unsaturated Si bond (back bonds to two Si and one O) near SiO2/Si(001), model 3, 0.7 Å into the Si from interface 2, total charge 0, reaction: Si• + H2 → Si-H + H by r2SCAN (remark: one path at one site in one model; the same calculation in HSE06 missed its lab check) -> total-energy change from separated reactants to separated products 1.30 eV
Ge dangling bond backed by two Si and one Ge near the interface of SiO2 on relaxed Si0.5Ge0.5(001), 0.9 Å into the Si0.5Ge0.5 from interface 1, total charge 0, reaction: Ge• + HCl → Ge-Cl + H by r2SCAN+rVV10 (remark: one path at one site in one model; an end point may not be fully relaxed; not checked against measurements) -> total-energy change from separated reactants to separated products 0.86 eV